r2SCAN+rVV10 predicts that monoclinic Cs₃AcNp₂Te₆ (space group C2/m, no. 12) has a magnetic moment per atom of 0.67 Bohr magnetons per atom. r²SCAN predicts that monoclinic La₂CuAl₂ (space group C2/m, no. 12) has a L* (CIELAB colour) of 82, a color coordinate a* of -1, a b* of 0.00 and a chroma in the CIE L*a*b* colour space of 1. r²SCAN predicts that monoclinic CrPd₄Au (space group C2/m, no. 12) has a volume of 15.3 Å³/atom. r²SCAN predicts that tetragonal TaCuZn₂ (space group P4/mmm, no. 123) (remark: metallic, and in good metals electrons carry most of the heat) has a κe (Wiedemann–Franz, 300 K) of 80 W m-1 K-1, a Pugh ratio (K/G) of 2.14, a P-wave velocity VP of 4.74 km/s, a vt of 2.54 km/s, an average sound velocity of 2.84 km/s, a Debye temperature of 350 K and a minimum phonon thermal conductivity of 0.94 W m-1 K-1. r²SCAN gives trigonal BaMnP₂S₈ (space group P3̄, no. 147) a valence-band effective DOS at 300 K of 4.6e+19 cm⁻³, an energy separation to the next valence band of the same spin of 0.17 eV and an E_VBM − E_VBM(opposite spin) of 0.06 eV. r²SCAN predicts that cubic Mg₂₃Ga₆ (space group Fm3̄m, no. 225) has an enthalpy of formation of -0.04 eV/atom. r2SCAN+rVV10 predicts that monoclinic La₆Bi₂AsTe₃ (space group C2/m, no. 12) has a mean Bader atomic volume of lanthanum of 24.7 Å³, a mean Bader atomic volume of bismuth of 45.0 Å³, a mean Bader atomic volume of arsenic of 37.5 Å³ and a mean Bader atomic volume of tellurium of 43.8 Å³. r²SCAN gives orthorhombic Sc₆Ir₅Pt (space group Cmmm, no. 65) a ρλ figure of merit along the worst transport axis of 31.7 ×10⁻¹⁶ Ω m² and a charge-current spin polarization Pj of 21 %. r²SCAN predicts that hexagonal Hf₆CoAl₂ (space group P6̄2m, no. 189) has a volume of 19.4 Å³/atom. r²SCAN predicts that tetragonal V₂MnCo (space group P4/mmm, no. 123) has a C11 of 350 GPa, a C12 of 91.1 GPa, a C13 of 117 GPa, a C33 of 337 GPa, a C44 of 96.3 GPa and a C66 of 113 GPa. r²SCAN predicts that rhombohedral FrSbF₆ (space group R3̄, no. 148) has an enthalpy of formation of -2.78 eV/atom. r²SCAN gives tetragonal MgPt₆Sb (space group P4/mmm, no. 123) a 5d-projected electron count per Pt site in the occupied bands of 9.1, a mean energy of the filled platinum 5d states measured from the Fermi level of -3.41 eV, a 5s-projected electron count per Sb site in the occupied bands of 1.7, a mean energy of the filled antimony 5s states measured from the Fermi level of -10.05 eV, a 5p-projected electron count per Sb site in the occupied bands of 3.0 and a mean energy of the filled antimony 5p states measured from the Fermi level of -5.89 eV. r2SCAN shifted to the HSE06 gap predicts that orthorhombic Ag₅SbS₄ (space group Cmc2₁, no. 36) has a refractive index at 589 nm for light polarized along a of 3.27, a b-axis refractive index at 589 nm of 3.26 and a refractive index at 589 nm for light polarized along c of 3.27. r2SCAN+SOC gives trigonal RbSrScCl₆ (space group P3̄1c, no. 163) a VB spin splitting of 0.00 meV, an α (VB spin splitting) of 0.00 eV Å, a SOC-induced conduction-band spin splitting of 0.00 meV and a conduction-band spin-splitting coefficient α of 0.00 eV Å. r2SCAN+U gives orthorhombic Mn₂OF₃ (space group Pnma, no. 62) a ΔE_hull of 57 meV per atom and a theoretical density of 3.86 g/cc. r²SCAN gives Ag4Cl3F (space group Pmmn) a mean Bader charge on silver atoms of 0.62 e, a mean Bader charge on chlorine atoms of -0.57 e and a mean Bader charge on fluorine atoms of -0.77 e. r²SCAN gives Ag5Au6Sn (space group Immm) a density of states at the Fermi level with spin-orbit coupling of 0.29 per eV per atom. r²SCAN predicts that orthorhombic EuNiIn₂ (space group Cmcm, no. 63) has an ε2^inter(0.5 eV) of 48, an ε2^inter(0.75 eV) of 37, an ε2^inter(1 eV) of 34, an ε2^inter(1.25 eV) of 24, an ε2^inter(1.5 eV) of 18 and an ε2^inter(2 eV) of 18. r²SCAN gives tetragonal Mg₂Pt₉Ag (space group P4/mmm, no. 123) a C11 of 278 GPa, a C12 of 176 GPa, a C13 of 176 GPa, a C33 of 280 GPa, a C44 of 90.0 GPa and a C66 of 97.5 GPa. r²SCAN predicts that Sr3PdIrO6 (space group C2/c) has an electron density-of-states effective mass of 14 m_0, an effective DOS Nc (T = 300 K) of 1.3e+21 cm⁻³, an energy separation to the next conduction band of the same spin of 0.67 eV, an effective mass (holes) of 2.9 m_0, a density-of-states mass md* for holes of 3.2 m_0 and a valence-band effective DOS at 300 K of 1.4e+20 cm⁻³. r²SCAN gives tetragonal BaAg₂Au₂ (space group I4/mmm, no. 139) a C11 of 76.7 GPa, a C12 of 47.0 GPa, a C13 of 64.4 GPa, a C33 of 96.5 GPa, a C44 of 17.2 GPa and a C66 of 17.8 GPa. HSE06 predicts that Mn12O17F7 (space group P1) has a magnitude of the largest Mn magnetic moment within atomic spheres of 3.55 Bohr magnetons and a magnitude of the largest O magnetic moment within atomic spheres of 0.13 Bohr magnetons. r²SCAN gives monoclinic LiLaP₄O₁₂ (space group C2/c, no. 15) a mean Bader atomic volume of lithium of 3.1 Å³, a mean Bader atomic volume of lanthanum of 18.2 Å³, a mean Bader atomic volume of phosphorus of 2.8 Å³ and a mean Bader atomic volume of oxygen of 16.5 Å³. r²SCAN gives cubic PtRh₂S₄ (space group Fd3̄m, no. 227) a ħω_p (intraband, unscreened) of 3.13 eV, a first (lowest) plasmon energy of 5.74 eV, a percentage of solar radiation absorbed by an opaque slab of 53 %, a VLT (10 nm film) of 26 % and an absorptive part ε2 of the interband dielectric function averaged from 800 to 2500 nm of 12.